DFT results

When cubic ZrSiO$_{4}$ [F$\bar{4}$3m, No. 216] is calculated with r2SCAN, the D$_{calc}$ is 2.172 g/cm^3, the mean NN distance is 1.676 Å, the lattice parameter along the a axis is 8.246 Å and the ⟨d⟩ from the Zr site to its 4 NNs is 1.949 Å. Experimentally, ZrSiO4 (phase not stated) has a density of 4.5 g/cm³ (288 to 298 K).
We ran PBEsol on tetragonal indium aluminum sulfide (In$_{3}$AlS$_{4}$) [I$\bar{4}$2m, No. 121] and found that its average volume per atom is 23.2 Å^3/atom.